Simulation summary

crystal; symmetry; method; result; experimental value
HgMgSe2; P63mc; DFT-PBE; calculated band gap 0.27 eV; -
HfSi; Cmcm; DFT-PBE; E_f -0.45 eV per atom; HfSi (Pnma): formation enthalpy = -142 kJ/mol (298 K)